LaNi2Al3 in Cmcm, orthorhombic by r²SCAN → stiffness coefficient c11 155 GPa, stiffness coefficient c12 84.5 GPa, stiffness coefficient c13 51.4 GPa, stiffness coefficient c22 189 GPa, stiffness coefficient c23 55.0 GPa, stiffness coefficient c33 228 GPa
TiCrCu4Al2 in P4/mmm by r²SCAN → Al 3p orbital occupancy per atom 2.9, occupied Al 3p band center relative to the Fermi level -3.49 eV
DyPo in Fm-3m, cubic by r2SCAN+rVV10 → bulk modulus 63 GPa
Cs2KU2O7 in Cmcm by r2SCAN+U → main component Vzz of the EFG tensor at K -0.36 ×10²¹ V/m², EFG asymmetry parameter η at the K site 0.00, K NQCC (absolute value) 0.527 MHz, highest K NQR frequency 0.263 MHz
(NH4)2RuCl6 in Fm-3m, cubic by r2SCAN+rVV10 → saturation magnetisation μ_0M_s 0.10 T
Zr8Sn2Sb in C2/m, monoclinic by r²SCAN → cell volume per atom 22.6 Å^3/atom
AgScI4 in P2/m, monoclinic by r2SCAN+rVV10 → electron effective mass m* (in-plane) 0.87 m0, density-of-states mass of conduction electrons 5.3 m0, NC (300 K) 3.1e+20 cm⁻³, CB1–CB2 separation 0.59 eV, mh 0.79 m0, in-plane mh* 0.58 m0
Ti4Mn3Ru in P4/mmm, tetragonal by r²SCAN → CIELAB lightness 76, CIELAB a* (+ red, − green) 1, yellowness (b*) 0.00, C*ab 1
CaRhPdAl5 in Imm2, orthorhombic by r²SCAN → G 34.8 GPa, Young's modulus 92.2 GPa, Poisson's ratio ν 0.32, theoretical density 4.43 g/cm^3, bulk modulus under hydrostatic loading 85.5 GPa, universal anisotropy index A^U 0.88
CeBS3 in Pna21, orthorhombic by r²SCAN → Ce 5d orbital occupancy per atom 1.6, Ce 4f orbital occupancy per atom 1.2, mean energy of the filled cerium 4f states measured from the valence band edge -0.22 eV, B 2p orbital occupancy per atom 2.2, S 3p orbital occupancy per atom 4.5, mean energy of the filled sulfur 3p states measured from the valence band edge -3.27 eV
K2PuBr4Cl2 in C2/m by r2SCAN+U → E_form -1.93 eV per atom
Pt2In2O7 in Fd-3m by HSE06 → calculated bandgap 3.82 eV